Computed values

With DFT (r2SCAN), we obtain for a neutral vacant molybdenum site (Va_{Mo}) in tetragonal intermetallic MoCuAl₂ [No. 123] (32-atom cell, from the pure elements) an energy of formation of 0.42 eV.
With hybrid DFT (HSE06), we obtain for a neutral vacant indium site (Va_{In}) (site 1 of 5) in monoclinic GaIn₅P₄Sb₂ [No. 8] (36-atom cell, from the pure elements) (remark: doubtful: it includes the strain energy of another functional's geometry) an energy of formation of 2.34 eV.